Computed values

β-Si3N4, Hf incorporated on the Si sublattice next to Hf incorporated on the Si sublattice | HSE06 hybrid DFT (remark: some electrons of Hf_Si–Hf_Si(-3) may be the host's own) | transition level above valence band (-2/-3): 5.62 eV | transition level below conduction band (-2/-3): 0.16 eV
alpha-Al2O3 (space group R-3c, #167), N incorporated on the O sublattice next to N incorporated on the O sublattice | PBE0 (remark: the host may rearrange around N_O–N_O(+3)) | transition level above valence band (+3/+2): 1.33 eV